Simulation summary

clean Cu(100) surface, surface Cu atom (bonded to 8 Cu, and to O of the adsorbate; level with the adsorbate-free surface's top heavy atom; one of 6 alike) beside reacted H2O2 (split into 2 × OH (on Cu)), coverage 0.99 per nm² | r²SCAN ΔSCF on r²SCAN+rVV10 geometries (remark: other products may be lower) | E_B(Cu 2p3/2) (E_F = 0, calibrated to one experimental line): 932.37 eV | ΔBE(Cu 2p3/2) vs. the substrate peak: -0.43 eV | initial-state Cu 2p3/2 chemical shift referenced to the substrate signal: -0.69 eV | core-hole screening contribution to the Cu 2p3/2 BE shift relative to the substrate signal: 0.26 eV